Within HSE06 ΔSCF on r2SCAN+rVV10 geometries, a surface Al atom (bonded to 6 O; 0.7 Å below the adsorbate-free surface's top heavy atom) beside reacted HCOOH (split into CHO2 (on Al) and H (on O)) on Al₂O₃(0001) (α phase, clean surface) (surface concentration Γ = 0.73 nm⁻²) (remark: its calibration, in a metal, may not carry over; other products may be lower) is found to have a core-level Al 2p3/2 binding energy (from the vacuum level of the adsorbate-free surface, calibrated to one measured line) of 78.67 eV.
An Al atom (in C2H6Al; bonded to 2 C, and to 2 N of the surface) of reacted AlMe3 (split into C2H6Al (on Al and N) and CH3 (on Al)) on pristine AlN (101̄0) facet (surface concentration Γ = 1.08 nm⁻²) was studied in PBEsol ΔSCF on r2SCAN+rVV10 geometries (remark: its lab check passed, but had no case like this; its calibration, in a metal, may not carry over; other products may be lower), where its core-level Al 2p3/2 binding energy (from the vacuum level of the adsorbate-free surface, calibrated to one measured line) equals 78.46 eV.
A surface Al atom (bonded to 6 Ni and 4 Al, and to O of the adsorbate; level with the adsorbate-free surface's top heavy atom) beside intact adsorbed hexafluoroacetylacetone (enol) on pristine NiAl (110) facet (surface concentration Γ = 1.08 nm⁻²) was studied in RPBE ΔSCF on r2SCAN+rVV10 geometries (remark: its lab check passed, but had no case like this; its calibration, in a metal, may not carry over), where its core-level Al 2p3/2 binding energy (from the Fermi level, calibrated to one measured line) equals 72.89 eV.
Within r2SCAN ΔSCF on r2SCAN+rVV10 geometries, a surface Al atom (bonded to 6 Ru and 4 Al, and to 2 C and Ru of the adsorbate; 0.1 Å below the adsorbate-free surface's top heavy atom) beside reacted tricarbonyl(2,3-dimethylbutadiene)ruthenium (split into C8H10O2Ru (on Al and Ru) and CO (on Ru)) on pristine RuAl (110) facet (surface concentration Γ = 1.00 nm⁻²) (remark: its lab check passed, but had no case like this; its calibration, in a metal, may not carry over; other products may be lower) is found to have a core-level Al 2p3/2 binding energy (from the Fermi level, calibrated to one measured line) of 72.26 eV.